Calculated properties

formula	system	functional	largest Cl-Ti-Cl angle [degrees]
gaseous Ti(CH2Ph)Cl3⁻	doublet, anion of: (benzyl)trichlorotitanium	ωB97X-D3(BJ)	119